Simulation summary

compound & case & theory & remark & mean bulk-based ionization potential (IP) of the top and bottom surfaces [eV] \\
\hline
Pbcn ZrO$_{2}$ (100) slab in vacuum (6 cation layers) & indices based on a 5.0 × 5.6 × 5.2 Å unit cell, +1.5% in-plane biaxial strain, no adsorbates & r²SCAN+rVV10 & the same calculation in HSE06 missed its lab check; the Pbcn crystal isn't quite a minimum; the k-mesh can miss a band edge & 7.79 \\